DFT results

underdense amorphous InGaZnO₄ of density 5.53 g/cm³, Ga atom (bonded to 4 O; 3.61 Å from the defect) at interstitial H (charge -1; as a hydroxyl; nearest metals Ga at 2.4 Å, Zn at 2.5 Å, Zn at 2.5 Å, Zn at 2.9 Å and Ga at 3.1 Å) | DFT (r2SCAN) (remark: such values missed their lab check; a learned potential made the glass; it may ionize in a larger cell; metals trap two of the electrons, and in HSE06 such forms are almost never as stable as charge +1; includes a lasting rearrangement of the glass) | ⁷¹Ga C_Q: 7.4 MHz | asymmetry parameter η of the electric field gradient tensor: 0.77